Computed values

Calculations on Pm-3m Fe4N(100) on Pnma CaTiO3(010) with r²SCAN+rVV10 (remark: this method failed a lab check: work of separation) yield a W_sep of 2.97 J m-2.
Calculations on La3Zn2Al3 in Cmcm with r2SCAN yield a density of 5.31 g cm⁻³, a ΔE vs. competing phases of 23 meV per atom, an E_coh of 3.65 eV/atom and an electronic DOS g(E_F) of 0.36 per eV per atom.